Calculations on silver indium telluride (001)/cesium fluoride (100) with r2SCAN+rVV10 with HSE06 band edges yield a valence band discontinuity ΔE$_v$ (positive if higher in the film) of 1.73 eV and a conduction band discontinuity ΔE$_c$ (positive if higher in the film) of -4.82 eV.
Calculations on single-layer palladium diselenide supported on Nb$_2$CS$_2$ with r2SCAN+rVV10 yield a work per unit area to rigidly separate the interface of 0.317 J/m^2, a monolayer–substrate separation of 2.988 angstrom, a contact work function of 5.939 eV and a vacuum-level shift ΔE$_{vac}$ upon sheet adsorption of -0.450 eV.
Calculations on monoclinic HZO(10-2) [ferroelectric hafnia (210)] on hexagonal gallium nitride (11-20) with r2SCAN+rVV10 yield a W$_{sep}$ of 1.63 J/m^2, a minimum atom–atom distance between film and substrate of 1.91 angstrom and an interface dipole potential step ΔV of -0.36 eV.
With r2SCAN+rVV10, we obtain for P-3m1 CaZn2As2(0001) on Fm-3m HfO2(111) a W$_{sep}$ of 0.54 J/m^2, a minimum atom–atom distance between film and substrate of 2.04 angstrom and an interface dipole potential step ΔV of 0.83 eV.
Experimentally, Sn on MgO has a work of adhesion of 0.084 J/m² (single crystal, (111) face, 873 K, liquid metal, purified H2, as-received surface, contact angle). Calculations on Sn(100) on MgO(001) (rock salt structure) with r2SCAN+rVV10 (remark: this method failed a lab check: a work of adhesion's change between two substrates) yield a W$_{sep}$ of 0.45 J/m^2, a work of adhesion (capped at twice the metal surface energy) of 0.45 J/m^2 and an equilibrium contact angle of 104 degrees.
Calculations on AlGaN$_2$(010) [wurtzite (10-10)]/indium tantalate (010) with r2SCAN+rVV10 with HSE06 band edges yield a valence band discontinuity ΔE$_v$ (positive if higher in the film) of 1.56 eV and a conduction band discontinuity ΔE$_c$ (positive if higher in the film) of 0.59 eV.
With r2SCAN+rVV10, we obtain for P6/mmm YSi2(10-10) on P4/nmm LaSF(001) (remark: this method failed a lab check: work of separation) a W$_{sep}$ of 0.95 J/m^2.
With r2SCAN+rVV10 with HSE06 band edges, we obtain for monolayer ZrNCl on Ni(111) (remark: this method failed a lab check: a barrier's change between two contacts, against spectra) a Schottky barrier to the conduction band of 0.182 eV and a Schottky barrier to the valence band of 2.70 eV.
Calculations on strontium hafnate (010)/Ba$_2$ZrO$_4$(001) with r2SCAN+rVV10 with HSE06 band edges yield a valence band discontinuity ΔE$_v$ (positive if higher in the film) of -0.25 eV and a conduction band discontinuity ΔE$_c$ (positive if higher in the film) of 0.88 eV.
Calculations on rhombohedral alumina(0001) on nickel monoaluminide (111), which rearranged with r2SCAN+rVV10 (remark: this method missed its lab check) yield an out-of-plane static ε$_r$ of the film of 11.3.
Calculations on indium phosphide (100)/BaZrN$_2$(001) with r2SCAN+rVV10 with HSE06 band edges yield a valence band discontinuity ΔE$_v$ (positive if higher in the film) of 0.29 eV and a conduction band discontinuity ΔE$_c$ (positive if higher in the film) of -0.31 eV.
Calculations on F-43m ZnS(110) on I-42d ZnSiAs2(110) with hybrid DFT (HSE06) (remark: not checked against measurements) yield a valence band discontinuity ΔE$_v$ (positive if higher in the film) of -1.57 eV and a conduction band discontinuity ΔE$_c$ (positive if higher in the film) of 0.14 eV.
Calculations on orthorhombic barium titanate (010)/trigonal silicon nitride (10-10) with r2SCAN+rVV10 with HSE06 band edges yield a valence band discontinuity ΔE$_v$ (positive if higher in the film) of -1.90 eV and a conduction band discontinuity ΔE$_c$ (positive if higher in the film) of -4.53 eV.
With r2SCAN+rVV10, we obtain for TiW(110) [bcc (110)] on HfGeTe$_4$(010) (remark: this method failed a lab check: work of separation) a W$_{sep}$ of 2.10 J/m^2.
With hybrid DFT (HSE06), we obtain for As in place of Si at the interface of TiC(111) on 4H-SiC(000-1) (3.05×10¹⁴ per cm²) (remark: a nearly equal site gives another shift; the reference site may not be converged; an idealized interface; the same calculation in r2SCAN failed its lab check on Si and Ge) a segregation energy E$_{seg}$ referenced to 4H-SiC bulk (negative = favors interface) of -0.12 eV.
Calculations on I-42d ZnSnP2(100) on F-43m GaP(100), fit 2 with r2SCAN+rVV10 with dielectric-dependent hybrid r2SCAN band edges (remark: not checked against measurements) yield a valence band discontinuity ΔE$_v$ (positive if higher in the film) of 0.17 eV and a conduction band discontinuity ΔE$_c$ (positive if higher in the film) of -0.36 eV.
Calculations on the PdBi$_2$/zinc oxide (000-1) metal-semiconductor junction with r2SCAN with HSE06 band edges (remark: this method failed its lab check) yield a Schottky barrier to the conduction band of 0.76 eV and a Schottky barrier to the valence band of 1.74 eV.
Calculations on Pnma LaScO3(100) on Pca21 Bi2MoO6(100) with r2SCAN+rVV10 yield a W$_{sep}$ of 1.62 J/m^2, a minimum atom–atom distance between film and substrate of 2.02 angstrom and an interface dipole potential step ΔV of -0.89 eV.
Calculations on Hf-doped Ti with DFT (r2SCAN) yield a change in stacking fault energy per unit solute concentration of -0.827 mJ/m² per at.%, a stacking-fault energy γ$_{SF}$ of the unalloyed metal of 349.498 mJ/m² and a solute relaxation volume of 5.187 Å3.
With r2SCAN+rVV10, we obtain for yttrium dodecaboride (110) on lanthanum hafnate (110) a minimum atom–atom distance between film and substrate of 1.44 angstrom and an interface dipole potential step ΔV of 2.67 eV.
Calculations on P-6m2 WC(10-10) on I4/mmm Gd2BiO2(103) with r2SCAN+rVV10 yield a W$_{sep}$ of 1.75 J/m^2, a minimum atom–atom distance between film and substrate of 1.48 angstrom and a ΔΦ (film relative to the substrate) of 1.69 eV.
Calculations on the niobium nitride/α-Ga$_2$O$_3$(0001) metal-semiconductor junction with r2SCAN with HSE06 band edges (remark: this method failed its lab check) yield a Schottky barrier to the conduction band of 0.43 eV and a Schottky barrier to the valence band of 4.19 eV.
With HSE06 with spin–orbit coupling, we obtain for an In$_{0.125}$Al$_{0.875}$As/In$_{0.0625}$Al$_{0.125}$Ga$_{0.8125}$As heterostructure, coherently strained to (001)-oriented GaAs a conduction band discontinuity ΔE$_c$ (positive if higher in the second layer) of -0.128 eV, a valence band discontinuity ΔE$_v$ (positive if higher in the first layer) of -0.382 eV, a theoretical E$_g$(first layer) of 1.869 eV and a theoretical E$_g$(second layer) of 1.359 eV.
With r2SCAN+rVV10, we obtain for a CuAu(101) coating on zinc blende-structured boron phosphide (110) an equilibrium interfacial distance d$_0$ of 1.94 angstrom.